Computed values

Calculations on a Zn atom (bonded to 4 O at 1.96 to 2.04 Å) in amorphous In-Zn oxide (In:Zn = 1:3) (defect-free, quenched sample 7) with r2SCAN with semicore states (remark: such values missed their lab check; a learned potential made the glass) yield a quadrupole coupling C_Q of ⁶⁷Zn of 14.6 MHz.

With r2SCAN with semicore states, we obtain for a Zn atom (bonded to 4 O at 1.95 to 1.98 Å) in amorphous In-Zn mixed oxide with a molar In-to-Zn ratio of 1:5 (undefected host, quenched structure no. 6) (remark: such values missed their lab check; a learned potential made the glass) a quadrupole coupling C_Q of ⁶⁷Zn of 8.5 MHz.

With HSE06 on r2SCAN geometries, we obtain for a Zn atom (bonded to 4 O; 3.06 Å from the defect) at interstitial H (charge -1; as a hydroxyl; nearest metals Zn at 2.4 Å, Ga at 2.5 Å, Ga at 2.6 Å, Zn at 2.6 Å and Ga at 2.9 Å) in amorphous Ga-Zn mixed oxide with a molar Ga-to-Zn ratio of 1:1 (remark: such values missed their lab check; a learned potential made the glass; metals trap two of the electrons) a quadrupole coupling C_Q of ⁶⁷Zn of 16.9 MHz.

Calculations on a Zn atom (bonded to 5 O; 3.41 Å from the defect) at an O vacancy (charge 0; the missing O was bonded to 1 In, 1 Ga and 2 Zn; nearest metals Zn at 1.6 Å, Zn at 1.6 Å, In at 2.0 Å, Ga at 2.3 Å and Zn at 3.3 Å) in amorphous In-Ga-Zn oxide (In:Ga:Zn = 2:1:3) with r2SCAN (remark: such values missed their lab check; a learned potential made the glass) yield a quadrupole coupling C_Q of ⁶⁷Zn of -20.5 MHz and a field-gradient asymmetry η of 0.82.

Calculations on a Zn atom (bonded to 4 O and 1 H; to 4 O without the defect; 1.90 Å from the defect) at interstitial H (charge -1; as H on metal; nearest metals In at 1.8 Å, Zn at 1.9 Å, Ga at 2.7 Å, Zn at 2.8 Å and In at 3.6 Å) in In-Ga-Zn oxide (amorphous, 2:1:2 metal atomic ratio) with r2SCAN (remark: such values missed their lab check; a learned potential made the glass; usually not the lowest form at this charge; includes a lasting rearrangement of the glass) yield a quadrupole coupling C_Q of ⁶⁷Zn of 28.3 MHz and a field-gradient asymmetry η of 0.60.

With HSE06 on r2SCAN geometries, we obtain for a Zn atom (neighbours O at 2.00, 2.07, 2.15 and 2.34 Å; H at 1.64 Å; nearest metal In at 3.02 Å; 1.64 Å from the defect) at an O vacancy holding one H (charge -1; as H on metal; the missing O was bonded to 1 In and 3 Zn; nearest metals Zn at 1.7 Å, In at 1.8 Å, Zn at 2.2 Å, Zn at 2.5 Å and Zn at 3.5 Å) in In-Ga-Zn oxide (amorphous, 1:1:2 metal atomic ratio) (remark: such values missed their lab check; a learned potential made the glass; it may ionize in a larger cell; metals trap two of the electrons, and in HSE06 such forms are almost never as stable as charge +1) a quadrupole coupling C_Q of ⁶⁷Zn of -19.5 MHz and a field-gradient asymmetry η of 0.38.

Calculations on a Zn atom (bonded to 4 O; 3.78 Å from the defect) at an O vacancy holding one H (charge +1; as H on metal; the missing O was bonded to 3 Ga; nearest metals Ga at 1.8 Å, Ga at 1.9 Å, Ga at 2.5 Å, Zn at 3.4 Å and Zn at 3.6 Å) in amorphous Ga-Zn mixed oxide with a molar Ga-to-Zn ratio of 1:2 with r2SCAN (remark: such values missed their lab check; a learned potential made the glass; includes a lasting rearrangement of the glass) yield a quadrupole coupling C_Q of ⁶⁷Zn of -19.6 MHz and a field-gradient asymmetry η of 0.30.

With LAK on r2SCAN geometries, we obtain for a Zn atom (bonded to 4 O at 1.87 to 2.15 Å) in In-Ga-Zn oxide (amorphous, 2:3:1 metal atomic ratio) (undefected host, quenched structure no. 8) (remark: such values missed their lab check; a learned potential made the glass) a quadrupole coupling C_Q of ⁶⁷Zn of 34.7 MHz.

With HSE06 on r2SCAN geometries, we obtain for a Zn atom (bonded to 3 O and 1 H; to 4 O without the defect; 1.75 Å from the defect) at an O vacancy holding one H (charge +1; as H on metal; the missing O was bonded to 1 Ga and 3 Zn; nearest metals Zn at 1.6 Å, Ga at 2.3 Å, Zn at 2.5 Å, Ga at 3.0 Å and Zn at 3.2 Å) in amorphous In-Ga-Zn oxide (In:Ga:Zn = 1:3:6) (remark: such values missed their lab check; a learned potential made the glass) a quadrupole coupling C_Q of ⁶⁷Zn of -15.4 MHz.

Calculations on a Zn atom (bonded to 5 O; 3.09 Å from the defect) at an O vacancy (charge 0; the missing O was bonded to 2 Ga; nearest metals Ga at 1.7 Å, Ga at 1.7 Å, Zn at 2.7 Å, Ga at 2.9 Å and Zn at 3.1 Å) in In-Ga-Zn oxide (amorphous, 1:4:1 metal atomic ratio) with HSE06 on r2SCAN geometries (remark: such values missed their lab check; a learned potential made the glass; the sign means little, as η is near 1) yield a quadrupole coupling C_Q of ⁶⁷Zn of -9.1 MHz.

With LAK on r2SCAN geometries, we obtain for a Zn atom (bonded to 4 O; 3.80 Å from the defect) at an O vacancy holding one H (charge +1; as H on metal; the missing O was bonded to 1 In and 3 Zn; nearest metals In at 1.8 Å, Zn at 2.1 Å, Zn at 2.3 Å, Zn at 3.1 Å and Zn at 3.3 Å) in amorphous In-Zn oxide (In:Zn = 1:1) (remark: such values missed their lab check; a learned potential made the glass; includes a lasting rearrangement of the glass) a quadrupole coupling C_Q of ⁶⁷Zn of 35.6 MHz.

Calculations on a Zn atom (bonded to 4 O; 3.41 Å from the defect) at an O vacancy with one H 3.0 Å away (charge -1; as H on metal; the missing O was bonded to 2 Ga and 2 Zn; the metals nearest to the vacant site are Ga at 1.1 Å, Ga at 1.7 Å, Zn at 2.5 Å, Ga at 3.2 Å and Zn at 3.4 Å) in amorphous Ga-Zn mixed oxide with a molar Ga-to-Zn ratio of 2:1 with HSE06 on r2SCAN geometries (remark: such values missed their lab check; a learned potential made the glass; metals trap two of the electrons; includes a lasting rearrangement of the glass) yield a quadrupole coupling C_Q of ⁶⁷Zn of -31.5 MHz.

Calculations on a Zn atom (bonded to 4 O; 3.11 Å from the defect) at interstitial H (charge -1; as H on metal; nearest metals In at 1.9 Å, In at 2.0 Å, In at 2.9 Å, Zn at 3.1 Å and Zn at 3.4 Å) in amorphous In-Zn mixed oxide with a molar In-to-Zn ratio of 5:1 with LAK on r2SCAN geometries (remark: such values missed their lab check; a learned potential made the glass; usually not the lowest form at this charge; the sign means little, as η is near 1) yield a quadrupole coupling C_Q of ⁶⁷Zn of -22.0 MHz.

Calculations on a Zn atom (bonded to 4 O; to 3 O without the defect; 3.65 Å from the defect) at an O vacancy (charge +2; the missing O was bonded to 3 In and 1 Zn; nearest metals In at 2.5 Å, In at 2.6 Å, Zn at 2.7 Å, In at 2.9 Å and In at 3.4 Å) in In-Ga-Zn oxide (amorphous, 3:1:1 metal atomic ratio) with HSE06 on r2SCAN geometries (remark: such values missed their lab check; a learned potential made the glass) yield a quadrupole coupling C_Q of ⁶⁷Zn of -25.6 MHz.

Calculations on a Zn atom (bonded to 5 O; 3.45 Å from the defect) at interstitial H (charge -1; as a hydroxyl; nearest metals In at 2.4 Å, In at 2.5 Å, In at 2.6 Å, Zn at 2.6 Å and In at 2.9 Å) in amorphous In-Zn oxide (In:Zn = 2:1) with r2SCAN (remark: such values missed their lab check; a learned potential made the glass; the structure isn't a minimum in HSE06; it may ionize in a larger cell; metals trap two of the electrons, and in HSE06 such forms are almost never as stable as charge +1; includes a lasting rearrangement of the glass; the sign means little, as η is near 1) yield a quadrupole coupling C_Q of ⁶⁷Zn of -9.4 MHz and a field-gradient asymmetry η of 0.98.

With HSE06 on r2SCAN geometries, we obtain for a Zn atom (neighbours O at 1.93, 1.95, 2.11 and 2.16 Å; nearest metal Ga at 2.98 Å; 3.5 Å from the defect) at an O vacancy (charge +2; the missing O was bonded to 1 In and 2 Ga; nearest metals Ga at 2.0 Å, In at 2.1 Å, In at 2.8 Å, Ga at 3.0 Å and Ga at 3.1 Å) in amorphous InGaZnO4 (cooled at 270 K/ps) (remark: such values missed their lab check; a learned potential made the glass; the sign means little, as η is near 1) a quadrupole coupling C_Q of ⁶⁷Zn of -18.8 MHz and a field-gradient asymmetry η of 0.88.

Calculations on a Zn atom (bonded to 4 O; 2.57 Å from the defect) at interstitial H (charge -1; as a hydroxyl; nearest metals Ga at 2.3 Å, Ga at 2.6 Å, Zn at 2.6 Å, Ga at 2.7 Å and In at 2.9 Å) in In-Ga-Zn oxide (amorphous, 3:2:1 metal atomic ratio) with HSE06 on r2SCAN geometries (remark: such values missed their lab check; a learned potential made the glass; it may ionize in a larger cell; metals trap two of the electrons, and in HSE06 such forms are almost never as stable as charge +1) yield a quadrupole coupling C_Q of ⁶⁷Zn of 22.5 MHz.

Calculations on a Zn atom (neighbours O at 1.93, 1.93, 2.06 and 2.15 Å; nearest metal Ga at 3.09 Å; 2.27 Å from the defect) at an O vacancy (charge +2; the missing O was bonded to 3 Ga and 1 Zn; nearest metals Zn at 2.3 Å, Ga at 2.4 Å, Ga at 2.5 Å, Ga at 2.6 Å and Ga at 3.2 Å) in amorphous Ga-Zn oxide (Ga:Zn = 5:1) with LAK on r2SCAN geometries (remark: such values missed their lab check; a learned potential made the glass; includes a lasting rearrangement of the glass) yield a quadrupole coupling C_Q of ⁶⁷Zn of -26.6 MHz and a field-gradient asymmetry η of 0.46.

Calculations on a Zn atom (bonded to 3 O; to 4 O without the defect; 2.24 Å from the defect) at an O vacancy (charge 0; the missing O was bonded to 1 Ga and 2 Zn; nearest metals Ga at 1.5 Å, Zn at 1.7 Å, Zn at 2.2 Å, Zn at 3.1 Å and Zn at 3.2 Å) in amorphous In-Ga-Zn oxide (In:Ga:Zn = 1:1:4) with HSE06 on r2SCAN geometries (remark: such values missed their lab check; a learned potential made the glass) yield a quadrupole coupling C_Q of ⁶⁷Zn of 40.5 MHz.

Calculations on a Zn atom (bonded to 4 O; 3.86 Å from the defect) at interstitial H (charge -1; as H on metal; nearest metals Zn at 1.6 Å, In at 2.2 Å, Zn at 2.4 Å, Zn at 3.1 Å and In at 3.3 Å) in amorphous In-Zn mixed oxide with a molar In-to-Zn ratio of 1:2 with LAK on r2SCAN geometries (remark: such values missed their lab check; a learned potential made the glass; usually not the lowest form at this charge) yield a quadrupole coupling C_Q of ⁶⁷Zn of -29.1 MHz.

Calculations on a Zn atom (bonded to 4 O at 1.91 to 2.18 Å) in In-Ga-Zn oxide (amorphous, 1:2:1 metal atomic ratio) (undefected host, quenched structure no. 8) with LAK on r2SCAN geometries (remark: such values missed their lab check; a learned potential made the glass) yield a quadrupole coupling C_Q of ⁶⁷Zn of 32.9 MHz.

Calculations on a Zn atom (bonded to 4 O; 3.74 Å from the defect) at interstitial H (charge -1; as H on metal; nearest metals Zn at 1.6 Å, Zn at 1.7 Å, Zn at 2.4 Å, Zn at 2.4 Å and Zn at 3.0 Å) in amorphous Ga-Zn mixed oxide with a molar Ga-to-Zn ratio of 1:5 with r2SCAN (remark: such values missed their lab check; a learned potential made the glass; usually not the lowest form at this charge) yield a quadrupole coupling C_Q of ⁶⁷Zn of 19.4 MHz and a field-gradient asymmetry η of 0.43.

With r2SCAN, we obtain for a Zn atom (bonded to 4 O; 2.28 Å from the defect) at interstitial H (charge -1; as a hydroxyl; nearest metals Zn at 2.3 Å, In at 2.6 Å, In at 2.6 Å, Zn at 2.9 Å and In at 3.0 Å) in In-Ga-Zn oxide (amorphous, 4:1:1 metal atomic ratio) (remark: such values missed their lab check; a learned potential made the glass; it may ionize in a larger cell; metals trap two of the electrons, and in HSE06 such forms are almost never as stable as charge +1; the sign means little, as η is near 1) a quadrupole coupling C_Q of ⁶⁷Zn of 20.4 MHz and a field-gradient asymmetry η of 0.95.